Computed values

crystal; symmetry; system; method; remark; result
Pd₂Au₂Cu; C2/m, no. 12; -; PBEsol; -; theoretical E_gap 0.00 eV
SrGa2B2O7; R32; Al substituting for B, 1 in 8; r2SCAN; -; substitutional energy 0.30 eV
FrSnAs(101̄0) slab; P6₃mc, no. 186; 7.3 Å thin film; BEEF-vdW; -; electron affinity 2.76 eV
Ca3V2O8; C2/m; Au substituting for V, 1 in 8; optPBE-vdW; -; "total spin moment per cell 2.003 μ_B; largest single-site spin moment (m_max) 0.433 μ_B"
Pb3Sn2STe4; R3m; (11-20) surface, 6.7 Å film; PBEsol; -; theoretical direct gap Eg,dir 0.324 eV
FePt₂Ni(100) slab; I4̄m2, no. 119; 3.7 Å thin film; PET-OMat-S (machine-learned potential); -; surface energy 2.05 J/m²
Ge₄S₂SeTe(010) slab; P2₁/m, no. 11; 7.8 Å thin film; PBEsol; -; surface energy 0.25 J/m²
NiAuIn₄; P4/mmm, no. 123; point defect V(In)[0], 24 atoms per supercell, pure elements as reference; GAM; doubtful: it includes the strain energy of another functional's geometry; defect formation enthalpy ΔHf 0.49 eV